compound; case; method; remark; result
aqueous complexation reaction [Co(C₆H₅N₃)(H₂O)₅]2+ + C₆H₅N₃ = [Co(C₆H₅N₃)₂(H₂O)₄]2+ + H₂O; ligand, in any protonation state: benzotriazole; r2SCAN-D4/SMD//B3LYP-D4 with no outer waters; "the same calculation in ωB97M-V/SMD missed its lab check; the method's mean absolute error on like measurements is 10.1 log units"; log10 of the association constant at 25 °C 1.9
displacement of 2 H₂O from [Mn(C₂H₇NO)(H₂O)₄]²⁺(aq) by C₂H₇NO(aq) to form [Mn(C₂H₇NO)₂(H₂O)₂]²⁺(aq); ligand, in any protonation state: ethanolamine; r2SCAN-D4/SMD//B3LYP-D4 with 12 explicit outer waters; "the same calculation in ωB97M-V/SMD missed its lab check; the method's mean absolute error on like measurements is 2.9 log units; a structure keeps a stray imaginary mode"; log10 of the association constant at 25 °C 2.3
displacement of 2 H₂O from [Sn(NH₃)(H₂O)₄]²⁺(aq) by NH₃(aq) to form [Sn(NH₃)₂(H₂O)₂]²⁺(aq); -; r2SCAN-D4/SMD//B3LYP-D4 with no outer waters; "the same calculation in ωB97M-V/SMD missed its lab check; the method's mean absolute error on like measurements is 10.1 log units"; log10 of the association constant at 25 °C 6.6
[Ce(H₂O)₈]³⁺ + C₃H₆NO₂⁻ ⇌ [Ce(C₃H₆NO₂)(H₂O)₇]²⁺ + H₂O in water; ligand, in any protonation state: L-alaninate; ωB97M-V/SMD//B3LYP-D4 with no outer waters; "this method missed its lab check; the method's mean absolute error on like measurements is 9.3 log units"; "log10 of the association constant at 25 °C 9.8; standard reaction Gibbs energy at 25 °C -56.2 kJ mol⁻¹"
the aqueous equilibrium [Pb(C2H3O2)(H2O)3]⁺ + C2H3O2⁻ ⇌ [Pb(C2H3O2)2(H2O)] + 2 H2O; ligand, in any protonation state: acetate; r2SCAN-D4/SMD//B3LYP-D4 with 12 explicit outer waters; "the same calculation in ωB97M-V/SMD missed its lab check; the method's mean absolute error on like measurements is 2.9 log units"; log10 of the association constant at 25 °C 1.8
displacement of 2 H₂O from [Sn(C₂H₈NO)(OH)(H₂O)₃]²⁺(aq) by C₂H₇NO(aq) to form [Sn(C₂H₈NO)₂(OH)₂]²⁺(aq); ligand, in any protonation state: ethanolamine; LC-ωPBE-D3(BJ)/SMD//B3LYP-D4 with no outer waters; "the same calculation in ωB97M-V/SMD missed its lab check; the method's mean absolute error on like measurements is 10.4 log units"; log10 of the association constant at 25 °C 8.6
formation of [Co(C₂H₇NO)₂(H₂O)₂]³⁺ from [Co(C₂H₇NO)(H₂O)₄]³⁺ and C₂H₇NO in aqueous solution with release of 2 H₂O; ligand, in any protonation state: ethanolamine; ωB97M-V/C-PCM//B3LYP-D4 with no outer waters; the same calculation in ωB97M-V/SMD missed its lab check; log10 of the association constant at 25 °C 18.2
the aqueous equilibrium [Fe(CN)(H2O)5]²⁺ + CN⁻ ⇌ [Fe(CN)2(H2O)4]⁺ + H2O; ligand, in any protonation state: cyanide; r2SCAN-D4/SMD//B3LYP-D4 with 12 explicit outer waters; "the same calculation in ωB97M-V/SMD missed its lab check; the method's mean absolute error on like measurements is 2.9 log units; a structure keeps a stray imaginary mode"; log10 of the association constant at 25 °C 9.3
aqueous [Ru(C₆H₄O₂)₂(H₂O)₂]⁻ + C₆H₄O₂²⁻ ⇌ [Ru(C₆H₄O₂)₃]³⁻ + 2 H₂O; ligand, in any protonation state: catecholate; PBE0-D3(BJ)/SMD//B3LYP-D4 with no outer waters; "the same calculation in ωB97M-V/SMD missed its lab check; the method's mean absolute error on like measurements is 10.0 log units"; log10 of the association constant at 25 °C 19.3
the aqueous equilibrium [Ru(C2H7NO)(H2O)4]²⁺ + C2H7NO ⇌ [Ru(C2H7NO)2(H2O)2]²⁺ + 2 H2O; ligand, in any protonation state: ethanolamine; ωB97M-V/SMD//B3LYP-D4 with 12 explicit outer waters plus a DLPNO-CCSD(T) correction found without them; "the same calculation in ωB97M-V/SMD missed its lab check; the method's mean absolute error on like measurements is 2.3 log units"; log10 of the association constant at 25 °C 11.3
aqueous complex formation ([Ba(H₂O)₉]^2+ + H₂PO₄^- = [Ba(H₂PO₄)(H₂O)₇]^+ + 2 H₂O); ligand, in any protonation state: phosphate; PBE0-D3(BJ)/SMD//B3LYP-D4 with 12 explicit outer waters; "the same calculation in ωB97M-V/SMD missed its lab check; the method's mean absolute error on like measurements is 3.3 log units"; log10 of the association constant at 25 °C -1.1
the aqueous equilibrium [Ba(H2O)9]²⁺ + C6H4O2²⁻ ⇌ [Ba(C6H4O2)(H2O)6] + 3 H2O; ligand, in any protonation state: catecholate; ωB97M-V/SMD//B3LYP-D4 with no outer waters; "this method missed its lab check; the method's mean absolute error on like measurements is 9.3 log units"; "log10 of the association constant at 25 °C 11.9; standard reaction Gibbs energy at 25 °C -67.6 kJ mol⁻¹"